Computed values

r²SCAN run on ordered PbZr0.2Ti0.8O3 (space group #35), neutral V_Pb finished: net moment change per monovacancy (ΔM_vac) = 0.00 μB
r²SCAN+rVV10 run on RbDyCdSe3 (space group #63), neutral V_Se (remark: 4f moments left out) finished: net moment change per monovacancy (ΔM_vac) = 0.00 μB
r²SCAN+rVV10 run on CaGeSe2 (space group #6), neutral V_Ge finished: net moment change per monovacancy (ΔM_vac) = 0.00 μB
r²SCAN run on ordered Ba1.75Ca0.25MnFeO6 (space group #160), neutral V_O finished: net moment change per monovacancy (ΔM_vac) = 1.95 μB
r²SCAN run on CdSn3Nb2O9 (space group #8), neutral V_O finished: net moment change per monovacancy (ΔM_vac) = 0.00 μB
r²SCAN+rVV10 run on MgSnBi2 (space group I-42d), neutral Bi vacancy finished: net moment change per monovacancy (ΔM_vac) = 0.00 μB
r²SCAN run on Pb2SiSe4 (space group P21/c), neutral Se vacancy finished: net moment change per monovacancy (ΔM_vac) = 0.00 μB
r²SCAN+rVV10 run on Cd3In2Se6 (space group #146), neutral V_Cd finished: net moment change per monovacancy (ΔM_vac) = 0.00 μB
r²SCAN run on Ti2Sn3O10 (space group #35), neutral V_O finished: net moment change per monovacancy (ΔM_vac) = 0.00 μB
r²SCAN run on orthorhombic strontium hafnate (space group #62), neutral V_O finished: net moment change per monovacancy (ΔM_vac) = 0.00 μB
r²SCAN+rVV10 run on Cu2ZnSnTe2S2 (space group #5), neutral V_S finished: net moment change per monovacancy (ΔM_vac) = 0.00 μB
r²SCAN+rVV10 run on AgCuZnSiTe4 (space group #82), neutral V_Cu finished: net moment change per monovacancy (ΔM_vac) = 0.00 μB